DFT results

ordered In₀.₅Ga₀.₅Sb (P3m1, no. 156)
functional: DFT-PBE
remark: doubtful: it includes the strain energy of another functional's geometry
formation energy: -0.10 eV per atom

rock-salt GeTe (Fm-3m)
functional: DFT (LDA)
formation energy: -0.09 eV per atom
experimental value: GeTe (R3m): formation enthalpy -7.8 kcal/mol (298 K)

Sb₂NbAsO₁₀ (Amm2, no. 38)
functional: DFT-r2SCAN
remark: doubtful: it includes the strain energy of another functional's geometry
formation energy: -1.64 eV per atom

alpha-MoTe₂, freestanding sheet, 1 monolayer
functional: DFT (LDA)
formation energy: -0.24 eV per atom

LuHf₂Zr (P6̄m2, no. 187)
functional: DFT-PBEsol
formation energy: 0.03 eV per atom

CdPb₃Se₄ (Pm3̄m, no. 221)
functional: SCAN
remark: doubtful: it includes the strain energy of another functional's geometry
formation energy: -0.55 eV per atom

Sn₃O₄ (P4₂/mbc, no. 135)
functional: DFT-PBE
remark: doubtful: it includes the strain energy of another functional's geometry
formation energy: -1.27 eV per atom

YSc₂Al₂N₅ (R3m, no. 160)
functional: PET-OMAD-S (machine-learned potential)
formation energy: -1.63 eV per atom